GGA-PBEsol run on isolated W adatom on a pseudomorphic Zn monolayer on Cu(111) (remark: not checked against measurements; the adatom is metastable, as it's lower once it enters or rearranges the surface; functionals disagree on its spin; the added element's arrangement is assumed) finished: surface migration energy by the hopping mechanism, easiest direction = 0.501 eV